First-principles data

DFT (r2SCAN) run on cubic YMgPdPt (F-43m) finished: average Bader volume per Y atom = 13.8 Å3, average Bader volume per Mg atom = 6.1 Å3, average Bader volume per Pd atom = 24.9 Å3, average Bader volume per Pt atom = 30.2 Å3
r²SCAN+U run on K4MnMo4O15 (P-3) finished: G-modulus = 18.8 GPa, elastic modulus = 49.0 GPa, Poisson ratio (ν) = 0.30, ρ = 3.64 g cm⁻³, bulk modulus B = 39.8 GPa, elastic anisotropy (universal index) = 0.32
DFT (r2SCAN) run on Ag3IrF6 (P21/c) finished: bulk modulus B = 55 GPa
r²SCAN+rVV10 run on triclinic Rb2MnSe2S (P-1) finished: electron effective mass m* = 9.50 mₑ
DFT (r2SCAN) run on Gd2Si2O7 (P21/c), 155Gd Mössbauer spectrum finished: δ(Gd) relative to the SmPd3 source = 0.52 mm/s, nuclear quadrupole coupling constant of gadolinium = 8.93 mm/s, Vzz(Gd) = 20.3 ×10²¹ V/m², quadrupole asymmetry parameter for gadolinium = 0.45
DFT (r2SCAN) run on tetragonal ordered Ba0.5Ca0.5Au (P4/mmm) finished: mean Bader charge on barium atoms = 1.19 e, mean Bader charge on calcium atoms = 1.40 e, mean Bader charge on gold atoms = -1.30 e
DFT (r2SCAN) run on Zr2Co21B6 (Fm-3m) finished: average Bader volume per Zr atom = 11.9 Å3, average Bader volume per Co atom = 10.6 Å3, average Bader volume per B atom = 7.6 Å3
DFT (r2SCAN) run on tetragonal Pd6AuSb (P4/mmm) (remark: metallic, and in good metals electrons carry most of the heat) finished: B/G ratio = 5.50, vl = 4.11 km/s, transverse elastic wave velocity vt = 1.57 km/s, average speed of sound = 1.79 km/s, Debye temperature TD = 212 K, minimum lattice thermal conductivity = 0.64 W/m-K
DFT (r2SCAN) run on FrNa3Li12Ge4O16 (I4/m) finished: Ge–O nearest-neighbor distance = 1.75 Å, Li–O nearest-neighbor distance = 1.89 Å, Na–O nearest-neighbor distance = 2.54 Å, Fr–O nearest-neighbor distance = 3.01 Å
DFT (r2SCAN) run on triclinic ordered TiGe0.25Si1.75 (P-1) finished: plasma frequency = 2.95 eV, vF,rms = 4.54 ×10⁵ m/s, electrical resistivity times electron MFP = 27.0 ×10⁻¹⁶ Ω m², lowest plasma frequency ωp = 2.06 eV, highest plasma frequency ωp in any direction = 3.37 eV, product of bulk resistivity and mean free path (ρ0λ) along the optimal axis = 21.5 ×10⁻¹⁶ Ω m²
r²SCAN+rVV10 run on monoclinic C5H11CoNO7S (P2_1) finished: H–O nearest-neighbor distance = 0.97 Å, N–H nearest-neighbor distance = 1.02 Å, H–C nearest-neighbor distance = 1.09 Å, C–O nearest-neighbor distance = 1.25 Å, C–S nearest-neighbor distance = 1.81 Å, Co–O nearest-neighbor distance = 2.02 Å
DFT (r2SCAN) run on monoclinic LaRhAu2 (C2/c) finished: absorptive part of the interband relative permittivity at 3 eV = 14, absorptive part of the interband relative permittivity at 5 eV = 8.5
DFT (r2SCAN) run on tetragonal La2Ni3PtSi4 (P-4m2) finished: plasma frequency = 4.26 eV, vF,rms = 4.42 ×10⁵ m/s, electrical resistivity times electron MFP = 12.7 ×10⁻¹⁶ Ω m², lowest plasma frequency ωp = 3.08 eV, highest plasma frequency ωp in any direction = 4.75 eV, product of bulk resistivity and mean free path (ρ0λ) along the optimal axis = 10.3 ×10⁻¹⁶ Ω m²
DFT (r2SCAN) run on monoclinic Sr3PdIn3 (C2/m) finished: plasma frequency = 3.15 eV, vF,rms = 4.74 ×10⁵ m/s, electrical resistivity times electron MFP = 25.9 ×10⁻¹⁶ Ω m², lowest plasma frequency ωp = 1.73 eV, highest plasma frequency ωp in any direction = 4.74 eV, product of bulk resistivity and mean free path (ρ0λ) along the optimal axis = 12.7 ×10⁻¹⁶ Ω m²
DFT (r2SCAN) run on orthorhombic Sr2ZnSi (Amm2) finished: 44 component of the elastic stiffness tensor in Voigt notation = 23.8 GPa, 55 component of the elastic stiffness tensor in Voigt notation = 22.3 GPa, 66 component of the elastic stiffness tensor in Voigt notation = 29.1 GPa
r²SCAN+U run on monoclinic Co5O8 (C2) finished: Co–O nearest-neighbor distance = 1.83 Å